| Crystal | Space group | Case | Theory | Remark | Result |
|---|---|---|---|---|---|
| CH2NH2 adsorbed on Sc/Si-terminated ScSi(010) (axes c < a < b) | - | - | rev-vdW-DF2 | - | net Bader charge on the adsorbate -0.66 e; work function change on adsorption (one adsorbate per 1.16 nm²) -0.07 eV; highest harmonic wavenumber of the adsorbate 3354 cm-1 |
| wurtzite zinc oxide | P6₃mc | missing O atom, net spin moment: 0 μB for charge +2, 1 μB for charge +1 | HSE06 hybrid DFT | one charge is never the lowest (negative U); such values missed their lab check | relaxation energy (charge +2, from the geometry of charge +1) 1.23 eV; Huang Rhys factor (charge +2, from the geometry of charge +1) 74; effective phonon energy (charge +2, along the +2/+1 configuration coordinate) 14 meV; effective phonon energy (charge +1, along the +2/+1 configuration coordinate) 15 meV; emission width at 0 K (hole capture at charge +1) 0.41 eV |
| N vacancy with added F near the interface of SiO2 on the polar faces of GaN | - | 1.3 Å inside GaN from interface 1, SiO₂/GaN on the (0001) Ga face | HISS | one site in one model; the defect moves or rebonds away from this site; includes a wider rearrangement of the stack; not checked against measurements | binding energy (positive if bound) relative to a free F atom (charge 0 before and after) 4.84 eV; binding energy (positive if bound) relative to a free F atom (Fermi level at the CBM of GaN) 4.33 eV |
| Cu | Fm-3m | open step along [11-2] on the (111) surface, unreconstructed, one layer high, from the vicinal (243) surface with terraces 7.6 Å wide, for the Cu atom with 6 neighbours within 3.03 Å | DFT (PBEsol) | - | outward displacement from the bulk site (normal to the vicinal surface) -0.16 Å; mean change in its bond lengths from the bulk -2.8 %; centre of its occupied d states (relative to the Fermi level) -2.34 eV |
| F on O's site in amorphous Ga-Zn oxide (Ga:Zn = 5:1) | - | at an O site originally bonded to Ga at 1.82 Å, Ga at 1.84 Å, Ga at 1.95 Å, Fermi level at the conduction band minimum, against ½F2 and ½O2 | r2SCAN meta-GGA | a learned potential made the glass; not checked against measurements; one site in one model; may include the glass's own relaxation | formation energy (charge +1) 0.23 eV |
| the gas-phase reaction Be(OEt)2 → Be(OEt) + OEt | - | - | r2SCAN-D4//PBE0-D3(BJ) | not checked against measurements | bond dissociation enthalpy at 298 K 476.1 kJ/mol |
| Pca2₁ Hf₀.₅Zr₀.₅O₂ with 6.25% Si on the cation sites | - | (001) film with ε_xx = ε_yy = -3% in the film plane, one Hf₁₅Zr₁₅Si₂O₆₄ SQS supercell, all polar units switched together via the tetragonal phase | r2SCAN meta-GGA | not checked against measurements | switching barrier 82.5 meV per formula unit; energy of the reversed state relative to the start, with the dopants left in place 20.7 meV per formula unit; spontaneous polarization (half the charge switched along c) 55.8 μC/cm² |
| cobalt disilicide | Fm-3m | fluorite structure, (111)[-1-12] shear, other stress components relaxed | DFT (PBEsol) | past the first instability in r2SCAN | true shear stress (at 14% shear strain) 6.02 GPa; true shear stress (at 17.5% shear strain) 7.07 GPa; true shear stress (at 21% shear strain) 8.86 GPa; true shear stress (at 24.5% shear strain) 10.5 GPa; true shear stress (at 28% shear strain) 13.1 GPa; true shear stress (at 31.5% shear strain) 15.9 GPa |
| anatase (titanium dioxide) | - | Zn in an interstitial position | DD-RSH-CAM | a lower state may be missing; this method missed its lab check on levels | emission width at 300 K (hole capture at charge +1) 0.72 eV |
| C6H6 adsorbed on Ru(10-15) | - | - | rev-vdW-DF2 | - | shortest bond from adsorbate C to surface Ru 2.15 Å; longest C-C bond length within the adsorbate 1.47 Å |
| hydrogen-free a-SiOC containing 9 at.% carbon (Si₄₂C₁₀O₆₄ cell) | - | reaction Si-O + H2 → Si-H + H-O of one molecule with one Si-O bond, single typical site: bond length 1.63 Å, Si under attack with 4 O neighbors, departing O with 2 Si neighbors and a bond angle of 134° | r2SCAN+rVV10 | barely checked against measurements; the glass is a bond-switching model; probably about 0.2 eV too low, to judge by coupled cluster on molecules | transition-state energy (relative to the free gas and the empty glass) 2.61 eV; activation barrier (from the molecule's lowest state beside the bond) 2.55 eV |
| low-density a-InGaZnO₄ (ρ = 4.75 g/cm³) | - | O atom (bonded to 2 In and 1 Ga; 3.03 Å from the defect) at an O vacancy (charge +2; the missing O was bonded to 2 In and 1 Ga; nearest metals In at 1.9 Å, In at 2.5 Å, Ga at 2.7 Å, Ga at 3.4 Å and In at 3.8 Å) | r2SCAN meta-GGA | not checked against measurements; a learned potential made the glass; without the cell's charged background, about 0.2 eV higher per unit of positive charge; with the core hole its sign may differ | initial-state O 1s binding-energy shift (relative to its element's mean in the defect-free film) 0.30 eV; initial-state O 1s binding-energy shift (relative to the same atom without the defect) 0.32 eV |
| amorphous In-Zn-O with In:Zn = 1:5 | - | O atom (bonded to 2 In and 1 Zn; 3.31 Å from the defect) at an O vacancy holding one H (charge +1; as H on metal; the missing O was bonded to 3 In; nearest metals In at 2.1 Å, In at 2.2 Å, In at 2.9 Å, In at 3.5 Å and Zn at 3.6 Å) | HSE06 on r2SCAN geometries | such values missed their lab check; a learned potential made the glass | quadrupole coupling C_Q of ¹⁷O 5.54 MHz |
| decomposition of surface-bound Al(CH₃)₂Cl to surface-bound Al(CH₃)₂ and chlorine adatom on W(110) | - | - | harmonic transition-state theory on optB88-vdW//rev-vdW-DF2 | the same calculation in rev-vdW-DF2 missed its lab check on barriers; it probably has a faster way to split | log10 of the forward rate constant in s⁻¹ (200 °C) 12.3; log10 of the forward rate constant in s⁻¹ (300 °C) 12.3; log10 of the forward rate constant in s⁻¹ (400 °C) 12.4; log10 of the backward rate constant in s⁻¹ (300 °C, per site at unit coverages) 9.9; log10 of the reaction probability per collision from the gas (300 °C) 0.0 |
| H atom loss from gaseous AlH₂F to form AlHF | - | - | ωB97M-V//ωB97X-D3(BJ) | not checked against measurements | bond dissociation energy at 0 K 3.63 eV |
| amorphous In-Ga-Zn oxide (In:Ga:Zn = 4:2:3) | - | Ga atom (bonded to 5 O at 1.87 to 2.00 Å), defect-free, quenched sample 1 | LAK on r2SCAN geometries | such values missed their lab check; a learned potential made the glass | quadrupole coupling C_Q of ⁷¹Ga 13.2 MHz |
| OH-terminated amorphous SiO₂ (4.1 OH nm⁻²) | - | reaction O-H* + Hf(NEtMe)4 → O-Hf(NEtMe)3* + HNEtMe (Hf(NEtMe)4 = tetrakis(ethylmethylamido)hafnium) at a full inhibitor layer of acetic acid (bound by AcOH + OH* → C2H3O2* + H2O; 3.4 per nm²), at a gas pressure of 10 Pa, in a 1.45 nm² simulation cell | transition-state theory on ωB97M-V//r2SCAN+rVV10 | not checked against measurements; from a constrained structure, not a true saddle; one patch of a glass that a learned potential made; the slab has a lower form; with estimated vibrations | log10 of the net rate per site in s⁻¹, ignoring competing reactions (150 °C) -2.6; log10 of the net rate per site in s⁻¹, ignoring competing reactions (250 °C) -3.6; log10 of the net rate per site in s⁻¹, ignoring competing reactions (350 °C) -4.3 |
| the gas-phase dissociation SnH(NH2)2⁺ → Sn(NH2)2 + H⁺ | - | - | ωB97M-V//ωB97X-D3(BJ) | not checked against measurements | dissociation energy at 0 K 7.89 eV |
| gaseous Co(CO)(NO)(NCMe) | - | name: (acetonitrile)(carbonyl)(nitrosyl)cobalt | ωB97M-V//ωB97X-D3(BJ) | spin-contaminated | Co 3d share of the orbital emptied by vertical ionization 88 %; Co 4s share of the orbital emptied by vertical ionization 7 %; root-mean-square radius of the orbital emptied by vertical ionization 1.0 Å |
| ligand redistribution SiCl₄(g) + Al(C₂H₅)₃(g) → SiCl₃CH₂CH₃(g) + Al(C₂H₅)₂Cl(g) | - | - | r2SCAN-D4//ωB97X-D3(BJ) | not checked against measurements | activation enthalpy at 298 K (from separated reactants, singlet path) 68.0 kJ/mol |
| Σ5 (310)[001] symmetric tilt grain boundary of Cu3Au-type Al₃Sc with substitutional Mn on Sc sites | - | boundary loaded with 1.89 solute atoms per nm² | LDA + Landauer transport | the same calculation in r2SCAN missed its lab check on pure metals' clean boundaries; what a magnetic solute adds depends strongly on the functional; may not be converged | specific resistance added to the clean boundary's 0.31 fΩ m²; specific resistance 2.08 fΩ m²; mean electron reflection probability 54.6 %; Landauer conductance per area 0.2631 ×10¹⁵ S/m² |
| one Na atom on suspended single-layer 1H-WS₂ containing one W vacancy | - | - | RPBE on r2SCAN+rVV10 geometries | the same calculation in r2SCAN+rVV10 missed its lab check | binding energy (at its deepest site, against the free atom, positive if bound) 2.40 eV; energy relative to the free atom (at the transition state for passing through) -1.16 eV; energy relative to an adatom on the pristine sheet (at its deepest site) -1.99 eV; energy relative to an adatom on the pristine sheet (at the transition state for passing through) -0.75 eV |
| wurtzite ZnO with Ca on 8.33% of the cation sites | - | stress-free, one quasi-random Zn44Ca4O48 cell, single domain | HSE06 hybrid DFT | not checked against measurements | elastic constant C11 200 GPa; elastic constant C12 116 GPa; elastic constant C13 103 GPa; elastic constant C33 187 GPa; elastic constant C44 41 GPa |
| CsCl-type MgRh | - | - | DFT (PBEsol) | not checked against measurements | product ρλ of resistivity and mean free path (constant mean free path) 7.61 ×10⁻¹⁶ Ω m² |